Simulation summary

θ-Al2O3 (C2/m), Hf on Al's site next to Mg on Al's site by PBE0 => (+1/0) CTL above the VBM 0.53 eV, (0/-1) CTL above the VBM 6.55 eV, (-1/-2) CTL above the VBM 6.56 eV
GaAl2Sb3 (Cc, #9), Sb-site vacancy, site 4a at 0.12 0.08 0.37 by r2SCAN+rVV10 with HSE06 band edges (remark: further charges may be stable) => (+1/-1) CTL above the VBM 0.38 eV, (+1/-1) CTL below the CBM 1.21 eV, (-1/-3) CTL above the VBM 0.92 eV, (-1/-3) CTL below the CBM 0.67 eV
CaGaO(BO3) (Ccc2, #37), Si substituting for B by r2SCAN with HSE06 band edges => emission FWHM at 300 K for hole capture in charge state 0 0.93 eV
rutile SnO2 (P4_2/mnm, #136), pair made of Zn substituting for Sn and Ga substituting for Sn by r2SCAN (remark: the host may rearrange around Ga_Sn–Zn_Sn(0); the host may rearrange around Ga_Sn–Zn_Sn(-1)) => (0/-1) CTL above the VBM 0.43 eV